{"formula": "monoclinic RbSO2H", "sg": "C2/m", "case": "neutral Rb monovacancy (5-fold site), supercell of 40 atoms", "xc": "r²SCAN+rVV10", "net spin moment of the cell [μB]": 1, "largest spin moment on one atom [μB]": 0.475}
{"formula": "rhombohedral ordered In0.5Al0.5N", "sg": "R3m", "case": "neutral N monovacancy (next to 4 In), supercell of 32 atoms", "xc": "DFT-PBEsol", "remark": "doubtful", "net spin moment of the cell [μB]": 0.104, "largest spin moment on one atom [μB]": 0.005}